At the r²SCAN ΔSCF level, a Ge substitutional on Al complexed with a Ge substitutional on Al in aluminum nitride AlN (charge 0, atom: N with 1 Ge at 1.81 Å and 3 Al at 1.85 to 2.00 Å, 1.8 Å from the defect) (remark: such values missed their lab check) shows a N 1s core-level shift (CLS) referenced to the ideal bulk crystal of -0.74 eV, an initial-state contribution to the N 1s core-level shift relative to the perfect crystal of -0.49 eV and a final-state relaxation contribution to the N 1s BE shift from the perfect-lattice value of -0.25 eV.
At the HSE06 ΔSCF level, an N atom (bonded to 1 H at 1.03 Å and 3 Si at 1.81 to 2.06 Å; 4.8 Å from the defect's centre; 3.2 Å into the amorphous Si3N4 from the other interface) at an N vacancy (charge +1; 5.8 Å into the amorphous Si3N4 from the interface) in a stack of SiO2 over Si3N4 (remark: atoms' shifts narrowly missed their lab check; one small model of the interface; atoms move off their sites; a lower structure may be missing) shows a N 1s chemical shift from the average binding energy in the bulk-like region of the amorphous Si3N4 in the absence of the defect of 2.54 eV.
At the PBEsol ΔSCF on r²SCAN+rVV10 geometries level, an N atom (in C6H17HfN3; bonded to 2 C and Hf, and to Hf of the surface; N-C 1.48 Å, N-Hf 2.18 Å, N-surface Hf 2.39 Å) of the adsorbed product of the step O-Hf(NMe2)3* + O → O-Hf(NMe2)2(NMeCH2)* + OH (earlier: Hf(NMe2)4 binds at O-H and loses NMe2 as HNMe2) on OH-terminated m-HfO2(-111) (terminal OH: 2.3 nm⁻², bridging OH: 2.3 nm⁻²) (coverage 0.76 per nm²) (remark: not checked against measurements; the product may have lower forms) shows a ΔE_B(N 1s) vs. N bonded to 2 C and 1 Hf in Hf(NMe2)4(g) of 0.23 eV.
At the r²SCAN ΔSCF level, Be at an interstitial site complexed with a Be substitutional on Ga in gallium nitride GaN (charge +1, atom: N with 2 Be at 1.77 to 1.85 Å and 3 Ga at 2.01 to 2.05 Å, 1.8 Å from the defect) (remark: such values missed their lab check) shows a N 1s core-level shift (CLS) referenced to the ideal bulk crystal of 0.74 eV, an initial-state contribution to the N 1s core-level shift relative to the perfect crystal of 0.74 eV and a final-state relaxation contribution to the N 1s BE shift from the perfect-lattice value of 0.00 eV.
According to PBEsol ΔSCF on r²SCAN+rVV10 geometries, an N atom (bonded to N) of intact adsorbed N2 on clean (0001) surface of cobalt (coverage 1.19 per nm²) (remark: not checked against measurements) has a N 1s XPS BE shift (ref. N bonded to N in N2 gas, adsorbate-free surface WF added) of -5.97 eV.
According to r²SCAN ΔSCF on r²SCAN+rVV10 geometries, an N atom (in C6H14N; bonded to 2 C, and to 2 Zn of the surface) of the adsorbed product of the step SiH3* → SiH2* + H* (earlier: SiH3(NiPr2) dissociates at its bond to NiPr2) on clean wurtzite ZnO(10-10) (coverage 0.75 per nm²) (remark: not checked against measurements; the product may have lower forms) has a ΔE_B(N 1s) relative to gaseous SiH3(NiPr2) (reference N bound to 2 C and Si) of -1.06 eV, an initial-state part of the N 1s binding-energy shift relative to N bonded to 2 C and Si in gas-phase SiH3(NiPr2) of 0.75 eV and a N 1s core-level shift, final-state (screening) term, referenced to N bound to 2 C and Si in gaseous SiH3(NiPr2) of -1.81 eV.
According to PBEsol ΔSCF on r²SCAN+rVV10 geometries, an N atom (bonded to N and O, and to Cu of the surface) of intact adsorbed N2O on clean (100) surface of copper (coverage 0.99 per nm²) (remark: not checked against measurements; at best metastable, as a reacted form is lower) has a core-level N 1s binding-energy shift (relative to N bonded to N and O in gaseous N2O, after adding the adsorbate-free surface's work function) of -7.75 eV.
According to HSE06 ΔSCF on r²SCAN+rVV10 geometries, an N atom (in C12H29N3Ta; bonded to C and Ta) of the adsorbed product of the step O-H* + Ta(NtBu)(NEt2)3 → O-Ta(NtBu)(NEt2)2* + HNEt2 on am-Ta2O5 with a surface OH concentration of 4.7 per nm² (coverage 0.79 per nm²) (remark: not checked against measurements; one small patch, and a learned potential made the glass; the surface is metastable, as it has a lower form; the product may have lower forms) has a core-level N 1s binding-energy shift (relative to N bonded to C and Ta in gaseous Ta(NtBu)(NEt2)3) of -1.11 eV.
According to HSE06 ΔSCF, an N atom (bonded to 1 Ge at 1.92 Å and 3 Ga at 1.96 to 2.02 Å; bonded to the added Ge; 1.5 Å into the GaN from the interface at the Ga face (0001) of GaN) at a Ga dangling bond (backed by three N) with Ge in place of the Ga (charge +1; spin moment 1 μB; 0.9 Å into the GaN from the interface at the Ga face (0001) of GaN) in a stack of Al2SiO5-on-GaN heterostructure with (0001) substrate orientation (remark: atoms' shifts narrowly missed their lab check; one small model of the interface; the mean of any spin-split line) has a N 1s binding energy shift referenced to the average in the interior of defect-free GaN of 1.06 eV.
According to HSE06 ΔSCF on r²SCAN+rVV10 geometries, an N atom (bonded to N) of intact adsorbed N2O on surface-hydroxylated m-ZrO2(-111) (4.5 OH_br/nm²) (coverage 0.75 per nm²) (remark: not checked against measurements; less sure, as electrons probably drifted into a level that the hole pulls down) has a ΔBE(N 1s) vs. N bonded to N in N2O(g) of -1.40 eV.
At the CCSD(T) with a fixed core hole on r²SCAN+rVV10 geometries level, an N atom (bonded to 2 H and C; N-C 1.47 Å) of gaseous ethylenediamine (isolated molecule) shows a N 1s CLS relative to N coordinated to 3 H in an isolated NH3 molecule of -0.50 eV.
According to r²SCAN ΔSCF on r²SCAN+rVV10 geometries, an N atom (in C8H26HfN4; bonded to 2 C and Hf; one of 2 alike) of reacted Hf(NMe2)4 (turned into C8H26HfN4 (with H2 from the slab, on O)) on (010) β-Ga2O3 hydroxylated to 5.8 bridging and 5.8 terminal OH/nm² (coverage 0.73 per nm²) (remark: not checked against measurements; other products may be lower) has a ΔE_B(N 1s) vs. N bonded to 2 C and 1 Hf in Hf(NMe2)4(g) of -0.10 eV, a nitrogen 1s chemical shift (initial-state part, relative to nitrogen bonded to 2 C and Hf in TDMAH vapour) of 0.73 eV and an electronic relaxation contribution to the nitrogen 1s core-electron binding energy shift relative to N bound to 2 C and Hf in gas-phase Hf[N(CH3)2]4 of -0.83 eV.